DFT results

crystal; system; functional; remark; ionic polarization from formal charges [μC/cm²]
Zn-substituted anatase TiO2 with 1 Zn on the Ti sublattice and 1 vacancy on the O sublattice per 8 f.u.; minimum-energy configuration among those tried, stress σ = 0, SG Cm, ideal anatase axes a ≤ b; PBEsol; "not checked against measurements; an anion lies between two sites, so this means little; the cell is polar, so this may be a frozen ferroelectric's response; includes local shifts around the defects"; 8.7
perovskite (SrTiO3)_8 containing 2 Sr-site La and 2 Ti-site Ga; one quasi-random cell, stress-free, space group Amm2, pseudocubic axes a ≤ b ≤ c; LDA; "not checked against measurements; functionals disagree on whether it's polar; the cell is polar, so this may be a frozen ferroelectric's response; omits the quantum motion that keeps real SrTiO3 non-polar; includes local shifts around the defects"; 2.4
perovskite-structured SrTiO3; (110) film at -2% biaxial strain, space group Imm2, pseudocubic axes a ≤ b; r2SCAN+rVV10; "not checked against measurements; functionals disagree on whether it's polar; the cell is polar, so this may be a frozen ferroelectric's response; omits the quantum motion that keeps real SrTiO3 non-polar"; 3.2
H-doped perovskite BaTiO3 (2 interstitial H, 1 Ba-site vacancy in 8 formula units); stress-free P1 cell, most stable ordering found, pseudocubic frame with a ≤ b ≤ c; LDA; "not checked against measurements; the cell is polar, so this may be a frozen ferroelectric's response; includes local shifts around the defects"; 15.1
perovskite BaTiO3 with 2 substitutional Y_Ba and 1 V_Ba in 8 formula units; most stable configuration found, fully relaxed, P4mm symmetry, pseudocubic a ≤ b ≤ c; LDA; "not checked against measurements; functionals give different forms of the perovskite cell; the cell is polar, so this may be a frozen ferroelectric's response; includes local shifts around the defects"; 46.8
rutile-type TiO2; (100) film strained 50% of the way to the lattice of RhO2, space group Pnn2, the ideal rutile cell's axes; r2SCAN+rVV10; "not checked against measurements; functionals disagree on whether it's polar; the cell is polar, so this may be a frozen ferroelectric's response; undoped rutile TiO2 comes out much too soft"; 10.4
Sr3Zr2O7 in the Ruddlesden-Popper structure; (001) film at +2% biaxial strain, space group Cmc21, the ideal Ruddlesden-Popper cell's axes a ≤ b; r2SCAN+rVV10; "not checked against measurements; the cell is polar, so this may be a frozen ferroelectric's response"; 7.7
perovskite-phase SrTiO3 with Hf occupying 1 of the Ti sites in 4 formula units; stress-free, space group P1, pseudocubic axes a ≤ b ≤ c; PBEsol; "not checked against measurements; the cell is polar, so this may be a frozen ferroelectric's response; omits the quantum motion that keeps real SrTiO3 non-polar; includes local shifts around the defects"; 13.0
perovskite-phase SrTiO3 with Ba occupying 4 of the Sr sites in 8 formula units; one quasi-random cell, (001) film clamped to the lattice of SrRuO3, space group P42mc, pseudocubic axes a ≤ b; PBEsol; "not checked against measurements; for one orientation of the dopants; the cell is polar, so this may be a frozen ferroelectric's response; omits the quantum motion that keeps real SrTiO3 non-polar; includes local shifts around the defects"; 20.8
rutile-based superlattice of TiO2 and ZrO2 layered parallel to the (110) plane; 3 and 1 cation planes in turn, stress-free, space group P1, the ideal rutile cell's axes a ≤ b; LDA; "not checked against measurements; the rutile cell can't hold a distortion that may lower it; functionals give different space groups; the cell is polar, so this may be a frozen ferroelectric's response; undoped rutile TiO2 comes out much too soft"; 5.8
perovskite SrTiO3 with 4 Ca for Sr in 8 formula units; one quasi-random cell, (001) film at -3% biaxial strain, space group P42mc, pseudocubic axes a ≤ b; PBEsol; "not checked against measurements; the perovskite cell's tilts and polarity may come from its cation order; for one orientation of the dopants; the cell is polar, so this may be a frozen ferroelectric's response; omits the quantum motion that keeps real SrTiO3 non-polar; includes local shifts around the defects"; 48.3
anatase TiO2 with 2 Sc for Ti and 1 O vacancy in 12 formula units; lowest arrangement found, stress-free, space group P1, the ideal anatase cell's axes a ≤ b; r2SCAN+rVV10; "not checked against measurements; the cell is polar, so this may be a frozen ferroelectric's response; includes local shifts around the defects"; 4.1
perovskite SrTiO3 with 1 Zr for Ti in 4 formula units; (001) film at -3% biaxial strain, space group P4, pseudocubic axes a ≤ b; LDA; "not checked against measurements; for one orientation of the dopants; the cell is polar, so this may be a frozen ferroelectric's response; omits the quantum motion that keeps real SrTiO3 non-polar; includes local shifts around the defects"; 12.8
rutile TiO2 with 1 Pb for Ti and 1 O vacancy in 16 formula units; lowest arrangement found, stress-free, space group Cm, the ideal rutile cell's axes a ≤ b; r2SCAN+rVV10; "not checked against measurements; the rutile cell is partly reconstructed; the rutile cell can't hold a distortion that may lower it; the cell is polar, so this may be a frozen ferroelectric's response; undoped rutile TiO2 comes out much too soft; includes local shifts around the defects"; 10.2
rutile TiO2 with 1 Ti replaced by Y and 1 O by F in a supercell of 16 formula units; lowest-energy configuration found, relaxed to zero stress, space group Cm, parent rutile axes with a ≤ b; LDA; "not checked against measurements; the rutile cell can't hold a distortion that may lower it; functionals disagree on how polar it is; the cell is polar, so this may be a frozen ferroelectric's response; undoped rutile TiO2 comes out much too soft; includes local shifts around the defects"; 1.8
perovskite (SrTiO3)_4 containing 1 Ti-site Ta and 1 O-site N; stress-free P4 cell, most stable ordering found, pseudocubic frame with a ≤ b ≤ c; r2SCAN+rVV10; "not checked against measurements; the cell is polar, so this may be a frozen ferroelectric's response; omits the quantum motion that keeps real SrTiO3 non-polar; includes local shifts around the defects"; 9.1
anatase TiO2 supercell of 8 formula units with 1 P substituting for Ti and 1 N for O; lowest-energy configuration found, zero stress, space group P1, axes of the ideal anatase cell with a ≤ b; PBEsol; "not checked against measurements; the cell is polar, so this may be a frozen ferroelectric's response; includes local shifts around the defects"; 19.4
rutile TiO2 with 1 Al for Ti and 1 F for O in 16 formula units; lowest arrangement found, stress-free, space group Cm, the ideal rutile cell's axes a ≤ b; r2SCAN+rVV10; "not checked against measurements; the cell is polar, so this may be a frozen ferroelectric's response; undoped rutile TiO2 comes out much too soft; includes local shifts around the defects"; 4.1
anatase-phase TiO2 in which 1 Ga and 1 P replace Ti atoms in a cell of 16 formula units; lowest-energy configuration found, zero stress, space group P1, axes of the ideal anatase cell with a ≤ b; PBEsol; "not checked against measurements; the cell is polar, so this may be a frozen ferroelectric's response; includes local shifts around the defects"; 9.9
perovskite-phase SrTiO3 with Ba occupying 4 of the Sr sites in 8 formula units; one quasi-random cell, (110) film at +2% biaxial strain, space group Cc, pseudocubic axes a ≤ b; PBEsol; "not checked against measurements; for one orientation of the dopants; the cell is polar, so this may be a frozen ferroelectric's response; omits the quantum motion that keeps real SrTiO3 non-polar; includes local shifts around the defects"; 26.9
rutile TiO2 with 1 V for Ti and 1 N for O in 8 formula units; lowest arrangement found, stress-free, space group Cm, the ideal rutile cell's axes a ≤ b; PBEsol; "not checked against measurements; the cell is polar, so this may be a frozen ferroelectric's response; undoped rutile TiO2 comes out much too soft; includes local shifts around the defects"; 22.2
(Y, Nb) co-doped BaTiO3 perovskite (1 Y and 1 Nb on Ti sites per 8 f.u.); minimum-energy configuration among those sampled, fully optimized, Cm symmetry, a ≤ b ≤ c in pseudocubic notation; r2SCAN+rVV10; "not checked against measurements; the cell is polar, so this may be a frozen ferroelectric's response; includes local shifts around the defects"; 25.1
perovskite-phase SrTiO3 with C occupying 1 of the Ti sites in 4 formula units; stress-free, space group P1, pseudocubic axes a ≤ b ≤ c; PBEsol; "not checked against measurements; the cell is polar, so this may be a frozen ferroelectric's response; omits the quantum motion that keeps real SrTiO3 non-polar; includes local shifts around the defects"; 55.4
rutile-phase TiO2 containing 2 Zn in place of Ti and 2 vacant O sites per 8 formula units; most stable configuration found, cell and ions fully relaxed, P1 symmetry, ideal rutile axes (a ≤ b); r2SCAN+rVV10; "not checked against measurements; the rutile cell is probably only metastable; the cell is polar, so this may be a frozen ferroelectric's response; undoped rutile TiO2 comes out much too soft; includes local shifts around the defects"; 19.2
Al/Ta co-substituted rutile TiO2 (1 Al and 1 Ta per 8 f.u., each replacing one Ti); most stable configuration found, (110)-oriented film coherently strained on MoO2, Cm symmetry, ideal rutile axes with a ≤ b; r2SCAN+rVV10; "not checked against measurements; for one orientation of the dopants; the cell is polar, so this may be a frozen ferroelectric's response; undoped rutile TiO2 comes out much too soft; includes local shifts around the defects"; 3.0
rutile-based superlattice of TiO2 and HfO2 layered parallel to the (100) plane; 2 and 1 cation planes in turn, stress-free, space group Pnn2, the ideal rutile cell's axes; PBEsol; "not checked against measurements; the rutile cell can't hold a distortion that may lower it; the cell is polar, so this may be a frozen ferroelectric's response; undoped rutile TiO2 comes out much too soft"; 23.3
anatase-phase TiO2 in which 1 Y and 1 Ta replace Ti atoms in a cell of 8 formula units; lowest-energy configuration found, zero stress, space group P1, axes of the ideal anatase cell with a ≤ b; LDA; "not checked against measurements; the cell is polar, so this may be a frozen ferroelectric's response; includes local shifts around the defects"; 4.9
anatase-phase TiO2 in which hafnium replaces 1 of the titanium atoms in 8 formula units; (101) film at +2% biaxial strain, space group P1, the ideal anatase cell's axes; r2SCAN+rVV10; "not checked against measurements; the cell is polar, so this may be a frozen ferroelectric's response; includes local shifts around the defects"; 1.8
anatase TiO2 supercell of 8 formula units with 1 Al substituting for Ti and 1 Cl for O; lowest-energy configuration found, zero stress, space group P1, axes of the ideal anatase cell with a ≤ b; PBEsol; "not checked against measurements; the cell is polar, so this may be a frozen ferroelectric's response; includes local shifts around the defects"; 7.7
perovskite-phase CaTiO3 with Sn occupying 4 of the Ti sites in 8 formula units; single SQS, zero stress, space group P1, pseudocubic axes with a ≤ b ≤ c; LDA; "not checked against measurements; the cell is polar, so this may be a frozen ferroelectric's response; includes local shifts around the defects"; 4.8
rutile TiO2 with 1 Al for Ti and 1 P for Ti in 16 formula units; lowest arrangement found, stress-free, space group P1, the ideal rutile cell's axes a ≤ b; LDA; "not checked against measurements; the rutile cell can't hold a distortion that may lower it; the cell is polar, so this may be a frozen ferroelectric's response; undoped rutile TiO2 comes out much too soft; includes local shifts around the defects"; 15.9
rutile TiO2 supercell (8 formula units) with 3 Zr substituting for Ti; one SQS supercell relaxed to zero stress, Cm symmetry, parent rutile axes, a ≤ b; PBEsol; "not checked against measurements; the cell is polar, so this may be a frozen ferroelectric's response; undoped rutile TiO2 comes out much too soft; includes local shifts around the defects"; 14.4